Computed values

crystal & space group & method & result \\
\hline
RaSr3Ti4O12 & I4mm & r2SCANh & energy of formation -3.42 eV/atom \\
Li2AuIn & F-43m & DFT-r2SCAN & contrast of the reflectance between polarisations at 350 nm 0 points \\